First-principles data

We ran scalar-relativistic r2SCAN on a neutral Lu atom interacting with a second neutral Lu atom in vacuum (lowest-energy state found, ratio of the interatomic potential to the unscreened nuclear repulsion) (remark: not checked against measurements) and found that its Coulomb screening function at an internuclear distance of 0.4 Å is 0.0529, its Coulomb screening function at an internuclear distance of 0.45 Å is 0.0411, its Coulomb screening function at an internuclear distance of 0.5 Å is 0.0324, its Coulomb screening function at an internuclear distance of 0.6 Å is 0.0200, its Coulomb screening function at an internuclear distance of 0.7 Å is 0.0125 and its Coulomb screening function at an internuclear distance of 0.8 Å is 0.00806.
When a freestanding 0.78-nm-thick (111)-oriented thin film of AlOs in Pm-3m (9 atomic layers thick, Al-terminated top and bottom, current in the [10-1] direction at 300 K, site-projected within atomic spheres) is calculated with DFT-r2SCAN, the layer-resolved ballistic conductance fraction (layer 1 from the top, Al plane) is 2.6 %, the layer-resolved ballistic conductance fraction (layer 2 from the top, Os plane) is 25.6 %, the layer-resolved ballistic conductance fraction (layer 3 from the top, Al plane) is 1.1 %, the layer-resolved ballistic conductance fraction (layer 4 from the top, Os plane) is 20.4 % and the layer-resolved ballistic conductance fraction (layer 5 from the top, Al plane) is 0.5 %.
We ran rev-vdW-DF2 + harmonic transition-state theory on inward hopping of F at the Al termination of NiAl(100) (initial state: most stable surface site, final state: most stable subsurface site down to 2.15 Å, moving atom: the most weakly adsorbed of 3 F per cell (4.5 nm⁻²), others remain adsorbed) (remark: not checked against measurements; metastable, as a structure with another adatom moved lies lower; the saddle leads to a state with another adatom moved) and found that its common logarithm of the first-order rate constant (s⁻¹) at 200 °C is -32.9, its common logarithm of the first-order rate constant (s⁻¹) at 300 °C is -24.9 and its common logarithm of the first-order rate constant (s⁻¹) at 400 °C is -19.3.
We ran r2SCAN+rVV10//rev-vdW-DF2 on SiCl3 on Si-terminated NiSi2(111) with 5.2 Cl atoms per nm² preadsorbed (1.15 nm² surface supercell) (remark: the same calculation in rev-vdW-DF2 missed its lab check on clean surfaces) and found that its formation energy referenced to gas-phase HCl, SiH4 and H2 is -3.00 eV and its ΔE_ads relative to the clean surface (positive = weaker adsorption) is 0.50 eV.
When pyridine adsorbed on diamond(111), with one H on each top C atom (adsorbed as the whole molecule, 1.14 per square nanometre) is calculated with r2SCAN+rVV10, the minimum non-bonding separation of adsorbate C from surface H is 2.91 Å.
When Bi migration by the vacancy mechanism in NbSi2 in P6222 (on Si's site, paired with a vacancy of Si) is calculated with PBEsol on r2SCAN geometries (remark: the same calculation in r2SCAN missed its lab check), the extrinsic diffusion activation energy (fixed vacancy concentration) is 0.45 eV.
When a vacancy of O in theta-Al2O3 in C2/m (on the O site with 3 Al neighbours at a mean 1.83 Å, net spin 1 μB at charge +1 and 0 μB at charge 0, in a metastable form at charge 0) is calculated with DFT-r2SCAN (remark: one charge is never the lowest (negative U); such values missed their lab check), the PL FWHM (0 K, electron capture, initial charge +1) is 0.69 eV and the spectral width of the emission at T = 0 K (h⁺ capture, initial q = 0) is 0.73 eV.
When an O atom (neighbours Ga at 1.92 Å (which has 5 O), In at 2.08 Å (5 O), In at 2.10 Å (5 O)) in non-crystalline In-Ga oxide of metal composition In:Ga = 1:1 (pristine, quenched model 6, 1 eV broadening, energies calibrated against the measured ZnO peak) is calculated with LAK with a full core hole on r2SCAN geometries (remark: such values missed their lab check; a learned potential made the glass), the O K-edge absorption onset at a cross section of 0.25 Mb is 531.37 eV, the normalized first moment of the O K-edge XAS spectrum over 528–548 eV is 538.55 eV, the E_peak (O K-edge XAS, peak 1 of 3) is 533.0 eV, the position of the 2nd of 3 oxygen K-edge absorption peaks is 539.7 eV and the O K-edge absorption peak energy (3rd of 3 peaks) is 543.4 eV.
When gaseous SbCl2(NEtMe) (name: dichloro(ethylmethylamido)antimony) is calculated with ωB97M-V//ωB97X-D3(BJ) (remark: not checked against measurements), the ionisation energy (vertical) is 8.67 eV, the AEA is 1.48 eV and the vertical photodetachment energy of the anion is 2.97 eV.
We ran DD-PBE0 on HSE06 geometries on Hf on Y's site next to a vacancy of O in cubic Y2O3 in Ia-3 (charge 0, spin 1/2, on the Y site with 6 O at a mean 2.28 Å, about C1 symmetry, nucleus: O with 4 Y at 2.24 to 2.31 Å, 4.46 Å from the atom with the most spin) and found that its Fermi contact hyperfine coupling a_iso of ¹⁷O is -7.72 MHz, its ¹⁷O dipolar hyperfine coupling T (A∥ = a_iso + 2T) is -1.89 MHz, its ¹⁷O quadrupole coupling constant is -0.77 MHz and its net spin within the atom's Voronoi cell is 0.037 electrons.
When Sb_Ti-doped cubic SrTiO3 (Pm-3m) at 6.25% Ti-site occupancy (1.0×10^21 cm^-3) (periodic dopants in charge state q = 0, undoped lattice parameters from r2SCAN, w/o SOC) is calculated with LAK on r2SCAN geometries (remark: the same calculation in HSE06 missed its lab check; forms that distort the whole host were lower), the calculated band gap change of the undoped host at the same electron concentration in a jellium background is 0.090 eV, the optical mass m_opt with the donors replaced by host atoms and jellium at the same free-electron count is 0.772 mₑ and the unscreened plasma energy E_p of the undoped host with an equal conduction-electron density on a uniform positive background is 1.37 eV.
We ran r2SCAN ΔSCF on r2SCAN+rVV10 geometries on a Si atom (in Cl3Si; bonded to 3 Cl, and to 3 Pd of the surface) of reacted SiHCl3 (split into Cl3Si (on Pd) and H (on Pd)) on bare (111)-oriented palladium surface (at a coverage of 0.95/nm²) (remark: its lab check passed, but had no case like this; other products may be lower) and found that its Si 2p3/2 core-level binding energy relative to E_F (calibrated against one experimental peak) is 101.07 eV.
When RuCp2 adsorbed on bare Ni(100) (adsorbed as the whole molecule, 1.04 per square nanometre) is calculated with r2SCAN+rVV10 (remark: partly dissociated, with a bond stretched by over 18%), the net QTAIM charge of the adsorbate is -0.39 e, the ΔWF on adsorption is -1.51 eV and the adsorbate magnetic moment, Hirshfeld spin analysis, magnitude is 0.00 μB.
We ran HSE06 on r2SCAN geometries (VASP) on N on Se's site at the I2 stacking fault on (0001) in CdSe in P63mc (charge -1) (remark: not checked against measurements; uncertain by about 0.01 eV from the potential step across the fault) and found that its dopant segregation energy at the site closest to the fault plane, taken from the side of the polar fault with the lower dopant energy, negative values meaning segregation is favored is 0.034 eV and its dopant segregation energy at the most favorable site near the fault, taken from the side of the polar fault with the lower dopant energy, negative values meaning segregation is favored is 0.013 eV.
We ran binary-encounter-Bethe (BEB) theory on G0W0 levels//ωB97X-D3(BJ) on gaseous InH(OH) (name: hydrido(hydroxo)indium) (remark: not checked against measurements) and found that its E(σ_max) for electron-impact ionization is 80 eV.
We ran DFT-r2SCAN on a regular Al-O bond near the interface of amorphous Al2O3 on amorphous SiO2 (0.6 Å into the amorphous Al2O3 from interface 1, total charge 0, reaction: among the atoms of Al-O + HF, a step that breaks Al-O, Al-O, Al-F and O-H and forms Al-F, Al-F, O-H and O-H) (remark: one path at one site in one model; not checked against measurements) and found that its energy change of the reaction (products minus reactants) is 0.39 eV.
We ran DFT-HSE06 on the point defect Te_Se in ordered GeSe0.25S0.75 in P-1 (chemically ordered alloy) and found that its stable dopant charge state q (the only one) is 0.00 e.
We ran r2SCAN on r2SCAN+rVV10 geometries on a C atom (bonded to 3 H and C) of intact adsorbed AlMe2(OiPr) on F-terminated m-HfO2(-111) (18.3 F nm⁻²) (at a coverage of 0.76/nm²) (remark: the surface is metastable, as it has a lower form; a bond of the surface opens) and found that its Bader atomic charge q(C) in the electronic ground state is 0.04 e, its q_Bader(C) with the core hole (hole charge included) is -1.11 e and its core-hole-induced increase in the adsorbate's Bader electron count (overestimates CT) is 0.11.
When an O atom (bonded to 1 In and 3 Zn; 3.27 Å from the defect) at interstitial H (charge +1; as a hydroxyl; nearest metals Zn at 2.2 Å, Zn at 2.3 Å, Zn at 2.5 Å, Zn at 2.7 Å and Zn at 2.7 Å) in non-crystalline In-Zn oxide of metal composition In:Zn = 1:3 is calculated with DFT-r2SCAN (remark: such values missed their lab check; a learned potential made the glass), the ¹⁷O quadrupolar coupling constant C_Q is -2.13 MHz and the asymmetry parameter η of the electric field gradient tensor is 0.53.
When the N_i–Cl_C complex in 4H-CSi (most favourable atomic arrangement for each defect charge) is calculated with DD-r2SCAN (remark: its two charges lie on unlike sites or axes; one charge would lose its carrier to a band; not checked against measurements), the (-/0) charge transition level above the VBM is 3.60 eV, the d(E_T − E_V)/dp, 0/-1 level is 7 meV/GPa and the d[E_C − ε(0/-1)]/dP is -4 meV/GPa.
We ran rev-vdW-DF2 on SiH3Cl adsorbed on Si-terminated CoSi2(111) precovered with 5.4 Co per nm² (1.12 nm² cell) (remark: this method missed its lab check on clean surfaces; an adsorbed state may be short-lived; it may split as it lands) and found that its chemisorption or physisorption energy (negative if bound) is -2.34 eV.
When the first-order saddle point on the gas-phase ligand-exchange pathway from SiH2I2 + Al(CH3)2Cl to SiHClI2 + AlH(CH3)2 (on the singlet potential energy surface) is calculated with ωB97X-D3(BJ), the length of the forming Al–H bond is 1.72 Å and the Mayer bond order (MBO) of the Al–H bond being formed is 0.36.
When the aqueous oxidation of the Si-C bond of SiF3-CH2SiH3 (a cluster model of SiC or SiCO) by H2SO5 (3 further explicit waters, etchant at 1 mol/L, its parts already together, multistep oxidation) is calculated with ωB97M-V/C-PCM//B3LYP-D4 (remark: this method missed its lab check; the change with temperature is unreliable; B3LYP-D4 and ωB97M-V disagree, so the saddle may be misplaced; probably too high, as this functional overestimates saddles with a long O-O bond), the common logarithm of the transition-state theory (TST) rate per bond per second with 1 molar pre-associated etchant at 80 °C is -13.6 and the common logarithm of the transition-state theory (TST) rate per bond per second with 1 molar pre-associated etchant at 130 °C is -11.6.
We ran r2SCAN on HSE06 geometries on the V_Ge–Hf_Ge complex in α-quartz GeO2 (charge -1, spin 1/2, about C1 symmetry, nucleus: O with 1 Ge at 1.70 Å and 1 Hf at 2.02 Å, part of the defect, 3.42 Å from the atom with the most spin) and found that its ¹⁷O quadrupole coupling constant is -6.27 MHz and its net spin within the atom's Voronoi cell is 0.000 electrons.